{"compound": "gaseous Mg(allyl)", "system": "name: (allyl)magnesium", "method": "PBE0-D3(BJ)//ωB97X-D3(BJ)", "remark": "not checked against measurements", "vertical ionisation energy (VIE) [eV]": 6.91, "adiabatic IE [eV]": 6.74, "vertical electron affinity EA_v [eV]": 0.82, "adiabatic electron affinity (AEA) [eV]": 0.98, "vertical detachment energy (VDE) of the anion [eV]": 1.57}
{"compound": "GaN(0001) with Ga on-top site coverages θ(NH₂) = 0.75 and θ(NH₃) = 0.25", "system": "band of the Ga-N stretch of NH3 bonded to Ga (3 modes per cell), computational cell 1.0 nm² in area", "method": "r²SCAN+rVV10", "remark": "not checked against measurements; the slab has an unscreened polarization field", "IR band intensity per simulation cell (electric field along the surface normal) [km/mol]": 1.8}
{"compound": "an isolated pair of neutral N and Pd atoms", "system": "lowest electronic state found, relative to the separate atoms", "method": "scalar-relativistic ωB97M-V", "remark": "not checked against measurements", "interaction energy ΔE_int at 1.6 Å [eV]": -1.073}
{"compound": "the gas-phase dissociative ionization e⁻ + TeOCl2 → TeCl2⁺ + O + 2 e⁻", "method": "B2GP-PLYP-D3(BJ)//ωB97X-D3(BJ)", "remark": "not checked against measurements", "0 K thermochemical limit for the reaction [eV]": 12.46}
{"compound": "gaseous TaOCl", "system": "name: chlorooxotantalum", "method": "ωB97M-V//ωB97X-D3(BJ)", "remark": "a ground state's spin is unsure; spin-contaminated; lacks the spin-orbit correction", "energy change on structural relaxation of the cation after vertical ionization [eV]": -0.16, "E(anion, optimized) − E(anion, neutral geometry) [eV]": -0.16}
{"compound": "Al(CH₂CHCH₂)I₂(a) → AlI₂(a) + CH₂CHCH₂(a), RhAl(110), Al/Rh termination", "method": "RPBE//rev-vdW-DF2", "remark": "this method puts whole depositions too far uphill; a pose with a barely broken bond is lower", "reaction energy E_rxn, non-interacting separate adsorbates [eV]": -0.02}
{"compound": "short-circuited TiN(111)/Pca2_1-Hf₀.₅Zr₀.₅O₂(001)/TiN(111) heterostructure with each electrode terminated by its Ti plane", "system": "6-cation-layer ordered-alloy film, NaCl-type TiN coherently strained to it, single domain, atomically abrupt interfaces, cubic fluorite as the polarization reference", "method": "r²SCAN+rVV10", "remark": "not checked against measurements", "lower principal epitaxial strain of the electrode on the film (tensile positive) [%]": 1.2, "maximum principal strain of the electrode matched to the film (tensile positive) [%]": 1.4}
{"compound": "β-Si₃N₄ (0001) with surface densities of 6.0 nm⁻² for NH₂ and 6.0 nm⁻² for NH", "system": "C atom (bonded to H, 2 C and Mg; one of 7 alike) of intact adsorbed MgCp2, adsorbate coverage of 0.67 per nm²", "method": "PBEsol ΔSCF on r²SCAN+rVV10 geometries", "remark": "its lab check passed, but had no case like this; partly dissociated, with a bond stretched by over 18%", "carbon 1s ionisation energy referred to the adsorbate-free surface's vacuum level after calibration against a single measured line [eV]": 288.09}
{"compound": "interstitial H in non-crystalline In-Ga oxide of metal ratio In:Ga = 3:1", "system": "model 1 (180 atoms/cell)", "method": "r²SCAN + transition-state theory", "remark": "a learned potential made the glass; not checked against measurements", "kinetic isotope effect for diffusion, DH/DD, at 100 °C": 1.1, "kinetic isotope effect for diffusion, DH/DD, at 200 °C": 1.1, "kinetic isotope effect for diffusion, DH/DD, at 300 °C": 1.1, "kinetic isotope effect for diffusion, DH/DD, at 400 °C": 1.2}
{"compound": "clean (010)-oriented NiSi surface (Pnma convention, b shorter than a and c)", "system": "intact adsorbed MoCl5, adsorbate coverage of 0.89 per nm²", "method": "r²SCAN on r²SCAN+rVV10 geometries", "remark": "the thin slab distorts; the surface is metastable, as it has a lower form; partly dissociated, with a bond stretched by over 18%; at best metastable, as a reacted form is lower", "Φ_(surface+adsorbate) [eV]": 5.49}
{"compound": "an extra W atom in amorphous Ru80P20", "system": "relaxed from the largest voids, mean over sites", "method": "RPBE on r²SCAN geometries", "remark": "the same calculation in r2SCAN missed its lab check; a learned potential made the glass; some hops don't start from their lowest state; single hops understate the barrier to diffusion", "minimum migration energy for one hop [eV]": 1.34}
{"compound": "Al", "space_group": "Fm3̄m", "system": "substitutional-interstitial Cu-H pair (Cu on the Al site), supercell with 108 lattice sites", "method": "PBEsol on rescaled r²SCAN geometries", "remark": "not checked against measurements; takes r2SCAN's k-mesh correction, which is too large for this functional", "Eb of the most stable configuration found (Eb > 0 for attraction) [eV]": 0.070}
{"compound": "Σ59 (553)[1-10] symmetric tilt grain boundary in rock-salt MgO", "method": "HSE06", "remark": "not checked against measurements", "interfacial work of separation [J/m²]": 2.75}
{"compound": "gaseous triisopropoxooxovanadium (VO(OiPr)3)", "system": "O atom (bonded to C and V; one of 3 alike), in the isolated-molecule limit", "method": "r²SCAN ΔSCF on r²SCAN+rVV10 geometries", "remark": "its lab check passed, but lacked some of these elements", "O 1s photoelectron peak position on a vacuum-referenced binding-energy scale calibrated with one experimental line [eV]": 536.82, "O 1s binding energy shift relative to O bonded to 2 H in gas-phase H₂O [eV]": -3.08, "O 1s binding-energy shift excluding final-state relaxation, relative to O coordinated to 2 H in gaseous H₂O [eV]": -0.09, "core-hole screening part of the O 1s CLS relative to O coordinated to 2 H in an isolated H₂O molecule [eV]": -2.99}
{"compound": "alpha-Al₂O₃", "system": "Al monovacancy paired with Mg on the Al site, charge -1, spin 1/2, about C1 symmetry, nucleus: Al with 6 O at 1.76 to 2.08 Å, 1.92 Å from the atom with the most spin", "method": "HSE06", "remark": "the ground state is unsure; the isotropic part lacks core polarization", "isotropic component of the aluminum-27 hyperfine interaction [MHz]": -15.8, "axial hyperfine coupling constant b of ²⁷Al with A∥ = a + 2b [MHz]": 1.33}
{"compound": "Cl abstraction from adsorbed SiCl₃OC(CH₃)(CHC(CH₃)(O)), giving SiCl₂OC(CH₃)(CHC(CH₃)(O))* + Cl*, on Si-terminated CoSi₂(111)", "method": "rev-vdW-DF2", "remark": "not checked against measurements; a lower, chelated state may have been missed", "reaction energy E_rxn, non-interacting separate adsorbates [eV]": -0.86}